Computed values

Q: What does r²SCAN give for Sc2Zr2Co2In5 intermetallic in P2/m?
A: The ⟨q_Bader⟩(Sc) is 1.43 e, the ⟨q_Bader⟩(Zr) is 1.35 e, the ⟨q_Bader⟩(Co) is -1.31 e and the ⟨q_Bader⟩(In) is -0.59 e.

Q: What does r²SCAN give for MnAsSe in P21/c (remark: metallic, and in good metals electrons carry most of the heat)?
A: The bulk/shear modulus ratio is 2.39, the longitudinal speed of sound is 4.39 km/s, the transverse sound velocity is 2.27 km/s, the average sound speed v_avg is 2.55 km/s, the Debye temperature is 275 K and the κ_min is 0.65 W/(m K).

Task: estimate the r²SCAN result for Sc4MgGa3 intermetallic in R-3m (remark: metallic, and in good metals electrons carry most of the heat).
Answer: bulk/shear modulus ratio 1.83, longitudinal speed of sound 5.44 km/s, transverse sound velocity 3.06 km/s, average sound speed v_avg 3.40 km/s, Debye temperature 377 K and κ_min 0.89 W/(m K)

Q: What does r2SCAN shifted to the HSE06 gap give for LuYO3 (lutetium yttrium oxide) in P63/mmc?
A: The no(589 nm) is 1.96 and the refractive index along the c axis at 589 nm is 1.90.

Q: What does r²SCAN give for Pd4Ca2GeSb3 in P-4m2?
A: The formation energy is -0.73 eV per atom.

Q: What does r2SCAN+rVV10 give for RbGeBr3 in Pna21?
A: The bulk/shear modulus ratio is 2.09, the longitudinal speed of sound is 2.39 km/s, the transverse sound velocity is 1.29 km/s, the average sound speed v_avg is 1.44 km/s, the Debye temperature is 133 K and the κ_min is 0.26 W/(m K).

Task: estimate the r2SCAN+rVV10 result for PaHICl in R3m.
Answer: intraband plasma frequency 0.31 eV, square root of the mean-square Fermi velocity 1.30 ×10⁵ m/s, ρλ 740 ×10⁻¹⁶ Ω m², ħω_p,min 0.03 eV, plasma frequency along the direction where it is highest 0.38 eV and figure of merit ρλ along the optimal transport axis 496 ×10⁻¹⁶ Ω m²

Q: What does r²SCAN give for Pd3AgS (palladium silver sulfide) in Pma2?
A: The Vzz(Ag) is 5.09 ×10²¹ V/m², the Ag quadrupolar asymmetry parameter ηQ is 0.23, the Vzz(S) is 1.08 ×10²¹ V/m², the S quadrupolar asymmetry parameter ηQ is 0.07, the magnitude of the S quadrupole coupling constant is 1.82 MHz and the highest-frequency S NQR line is 0.910 MHz.